{"compound": "trigonal K3LiZn2F8", "space_group": "P-3m1, No. 164", "method": "r2SCAN + SOC", "spin splitting of the valence band [meV]": 0.00, "linear spin-splitting coefficient for holes [eV Å]": 0.00, "spin splitting of the conduction band [meV]": 0.00, "conduction-band spin-splitting coefficient α [eV Å]": 0.00}
{"compound": "monoclinic AuAsO4", "space_group": "Cc, No. 9", "method": "r2SCAN + SOC", "spin splitting of the valence band [meV]": 85, "spin splitting of the conduction band [meV]": 4}
{"compound": "Rb2Zr(AsO4)2", "space_group": "P-3", "method": "r2SCAN + SOC", "spin splitting of the valence band [meV]": 0.00, "linear spin-splitting coefficient for holes [eV Å]": 0.00, "spin splitting of the conduction band [meV]": 0.00, "conduction-band spin-splitting coefficient α [eV Å]": 0.00}
{"compound": "Ag4TiTe4", "space_group": "I-42m", "method": "r2SCAN + SOC", "spin splitting of the valence band [meV]": 150, "linear spin-splitting coefficient for holes [eV Å]": 1.2, "spin splitting of the conduction band [meV]": 23}
{"compound": "monoclinic C3H5N2NaO4S", "space_group": "P21/c, No. 14", "method": "r2SCAN + SOC", "spin splitting of the valence band [meV]": 0.00, "linear spin-splitting coefficient for holes [eV Å]": 0.00, "spin splitting of the conduction band [meV]": 0.00, "conduction-band spin-splitting coefficient α [eV Å]": 0.00}
{"compound": "tetragonal YAgOSe", "space_group": "P4/nmm, No. 129", "method": "r2SCAN + SOC", "spin splitting of the valence band [meV]": 0.00, "linear spin-splitting coefficient for holes [eV Å]": 0.00, "spin splitting of the conduction band [meV]": 0.00, "conduction-band spin-splitting coefficient α [eV Å]": 0.00}
{"compound": "MgAlF5", "space_group": "P212121", "method": "r2SCAN + SOC", "spin splitting of the valence band [meV]": 5, "spin splitting of the conduction band [meV]": 0.00}
{"compound": "triclinic NaSn(BF4)F2", "space_group": "P1, No. 1", "method": "r2SCAN + SOC", "spin splitting of the valence band [meV]": 2, "linear spin-splitting coefficient for holes [eV Å]": 0.07, "spin splitting of the conduction band [meV]": 14, "conduction-band spin-splitting coefficient α [eV Å]": 0.18}
{"compound": "monoclinic C8H10O8", "space_group": "P21/c, No. 14", "method": "r2SCAN + SOC", "spin splitting of the valence band [meV]": 0.00, "linear spin-splitting coefficient for holes [eV Å]": 0.00, "spin splitting of the conduction band [meV]": 0.00, "conduction-band spin-splitting coefficient α [eV Å]": 0.00}
{"compound": "low-temperature argyrodite Li6PS5I", "method": "r2SCAN + SOC", "spin splitting of the valence band [meV]": 0.00, "spin splitting of the conduction band [meV]": 0.00}
{"compound": "monoclinic C6H9N3O5S", "space_group": "Cc, No. 9", "method": "r2SCAN + SOC", "spin splitting of the valence band [meV]": 1, "spin splitting of the conduction band [meV]": 0.00}
{"compound": "Na2LiBe2H7", "space_group": "P-421m", "method": "r2SCAN + SOC", "spin splitting of the valence band [meV]": 0.00, "spin splitting of the conduction band [meV]": 0.00}
{"compound": "tetragonal Ba3Sc2O5Se", "space_group": "P4/mmm, No. 123", "method": "r2SCAN + SOC", "spin splitting of the valence band [meV]": 0.00, "linear spin-splitting coefficient for holes [eV Å]": 0.00, "spin splitting of the conduction band [meV]": 0.00, "conduction-band spin-splitting coefficient α [eV Å]": 0.00}
{"compound": "monoclinic K3Sc2SbTe6", "space_group": "C2/m, No. 12", "method": "r2SCAN + SOC", "spin splitting of the valence band [meV]": 0.00, "linear spin-splitting coefficient for holes [eV Å]": 0.00, "spin splitting of the conduction band [meV]": 0.00, "conduction-band spin-splitting coefficient α [eV Å]": 0.00}
{"compound": "K4In2Si8O21", "space_group": "P21/c", "method": "r2SCAN + SOC", "spin splitting of the valence band [meV]": 0.00, "linear spin-splitting coefficient for holes [eV Å]": 0.00, "spin splitting of the conduction band [meV]": 0.00, "conduction-band spin-splitting coefficient α [eV Å]": 0.00}
{"compound": "triclinic C7H6N6O6", "space_group": "P-1, No. 2", "method": "r2SCAN + SOC", "spin splitting of the valence band [meV]": 0.00, "linear spin-splitting coefficient for holes [eV Å]": 0.00, "spin splitting of the conduction band [meV]": 0.00, "conduction-band spin-splitting coefficient α [eV Å]": 0.00}
{"compound": "orthorhombic AgCo(SeO3)2", "space_group": "Pna21, No. 33", "method": "r2SCAN + SOC", "spin splitting of the valence band [meV]": 0.00, "spin splitting of the conduction band [meV]": 0.00}
{"compound": "K2NbBrCl6", "space_group": "P1", "method": "r2SCAN + SOC", "spin splitting of the valence band [meV]": 5, "linear spin-splitting coefficient for holes [eV Å]": 0.06, "spin splitting of the conduction band [meV]": 4, "conduction-band spin-splitting coefficient α [eV Å]": 0.08}
{"compound": "monoclinic AgAsOF4", "space_group": "P21/c, No. 14", "method": "r2SCAN + SOC", "spin splitting of the valence band [meV]": 0.00, "linear spin-splitting coefficient for holes [eV Å]": 0.00, "spin splitting of the conduction band [meV]": 0.00, "conduction-band spin-splitting coefficient α [eV Å]": 0.00}
{"compound": "monoclinic SrZrV2O8", "space_group": "C2/m, No. 12", "method": "r2SCAN + SOC", "spin splitting of the valence band [meV]": 0.00, "linear spin-splitting coefficient for holes [eV Å]": 0.00, "spin splitting of the conduction band [meV]": 0.00, "conduction-band spin-splitting coefficient α [eV Å]": 0.00}
{"compound": "monoclinic C3H6NO5PZn", "space_group": "P21/c, No. 14", "method": "r2SCAN + SOC", "spin splitting of the valence band [meV]": 0.00, "linear spin-splitting coefficient for holes [eV Å]": 0.00, "spin splitting of the conduction band [meV]": 0.00, "conduction-band spin-splitting coefficient α [eV Å]": 0.00}
{"compound": "hexagonal RbKSc2S4", "space_group": "P-6m2, No. 187", "method": "r2SCAN + SOC", "spin splitting of the valence band [meV]": 0.00, "spin splitting of the conduction band [meV]": 0.00}
{"compound": "monoclinic C9H8N2O2S", "space_group": "P21, No. 4", "method": "r2SCAN + SOC", "spin splitting of the valence band [meV]": 1, "spin splitting of the conduction band [meV]": 0.00}
{"compound": "trigonal ZnO", "space_group": "P3m1, No. 156", "method": "r2SCAN + SOC", "spin splitting of the valence band [meV]": 0.00, "spin splitting of the conduction band [meV]": 0.00}
{"compound": "monoclinic TeF4", "space_group": "C2/c, No. 15", "method": "r2SCAN + SOC", "spin splitting of the valence band [meV]": 0.00, "linear spin-splitting coefficient for holes [eV Å]": 0.00, "spin splitting of the conduction band [meV]": 0.00, "conduction-band spin-splitting coefficient α [eV Å]": 0.00}
{"compound": "orthorhombic Na2ScCl5", "space_group": "Cmcm, No. 63", "method": "r2SCAN + SOC", "spin splitting of the valence band [meV]": 0.00, "linear spin-splitting coefficient for holes [eV Å]": 0.00, "spin splitting of the conduction band [meV]": 0.00, "conduction-band spin-splitting coefficient α [eV Å]": 0.00}
{"compound": "tetragonal LiThF5", "space_group": "I41/a, No. 88", "method": "r2SCAN + SOC", "spin splitting of the valence band [meV]": 0.00, "linear spin-splitting coefficient for holes [eV Å]": 0.00, "spin splitting of the conduction band [meV]": 0.00, "conduction-band spin-splitting coefficient α [eV Å]": 0.00}
{"compound": "triclinic C12H11F3N6", "space_group": "P-1, No. 2", "method": "r2SCAN + SOC", "spin splitting of the valence band [meV]": 0.00, "linear spin-splitting coefficient for holes [eV Å]": 0.00, "spin splitting of the conduction band [meV]": 0.00, "conduction-band spin-splitting coefficient α [eV Å]": 0.00}
{"compound": "monoclinic C13H18BrNO2", "space_group": "P21, No. 4", "method": "r2SCAN + SOC", "spin splitting of the valence band [meV]": 0.00, "spin splitting of the conduction band [meV]": 0.00}
{"compound": "monoclinic BiHg4S2Cl5", "space_group": "P21, No. 4", "method": "r2SCAN + SOC", "spin splitting of the valence band [meV]": 2, "spin splitting of the conduction band [meV]": 34, "conduction-band spin-splitting coefficient α [eV Å]": 0.18}
{"compound": "monoclinic InAlF4", "space_group": "C2/c, No. 15", "method": "r2SCAN + SOC", "spin splitting of the valence band [meV]": 0.00, "linear spin-splitting coefficient for holes [eV Å]": 0.00, "spin splitting of the conduction band [meV]": 0.00, "conduction-band spin-splitting coefficient α [eV Å]": 0.00}
{"compound": "Cd2Ge7O16", "space_group": "P-4b2", "method": "r2SCAN + SOC", "spin splitting of the valence band [meV]": 0.00, "spin splitting of the conduction band [meV]": 0.00}